Simulation summary

Calculations on MgPb2SnTe3S (Pm) with HSE06 yield a direction-averaged hole mass m_h (harmonic mean) of 0.121 m_0. Calculations on CuTiZr (No. 129) with r²SCAN yield a ρ_ab (phonon-limited, 300 K) of 31.01 μΩ·cm, a c-axis electron-phonon resistivity at 300 K of 53.71 μΩ·cm, a dimensionless electron–phonon coupling λ_el-ph of 0.448 and a 300 K electron mean free path of 4.966 nm. With vdW-DF-cx, we obtain for LuZrZnCd (I4/mmm) a formation energy of -0.22 eV per atom. Calculations on PdTeSe (P21/m) with PBEsol yield an atomic volume of 21.6 Å3/atom. Calculations on MgCdZnS3 (P63mc) with r2SCAN+rVV10 yield a formation energy of -1.16 eV per atom. With PBEsol, we obtain for titanium aluminide (TiAl) (No. 62) an atomic volume of 15.8 Å3/atom. With r2SCAN+rVV10, we obtain for ordered Al0.5Ga0.5Sb0.75P0.25 (No. 35) an average electron effective mass of 0.15 m_0. With MACE-MPA-0 (machine-learned potential), we obtain for Nb5TaAsP5 (No. 44) an atomic volume of 15.9 Å3/atom. Calculations on Hf3Cu2Ag (Cmm2) with r²SCAN yield a mean density of states in a window of roughly ±0.4 eV centred on E_F of 0.498 states/eV per atom, a highest zone-center phonon frequency of the computed cell of 177.9 cm^-1 and a formation energy referenced to the P4/nmm phases of HfCu and HfAg of 21.47 meV/atom. With PBEsol, we obtain for MgBaO2 (No. 129) (remark: doubtful: the cell is unstable against strain in DFT) a C11 of 98.97 GPa, a C12 of 178.4 GPa, a C13 of 43.02 GPa, a C33 of 175.2 GPa and a C44 of 39.96 GPa. With PET-OMat-S (machine-learned potential), we obtain for Al3NPAs (No. 44) a Debye temperature derived from elastic moduli of 527.8 K. Calculations on Ir3Co (Pm-3m) with HSE06 (remark: doubtful: a missing or small moment may come from starting with too little spin, or none) yield an atomic volume of 13.1 Å3/atom.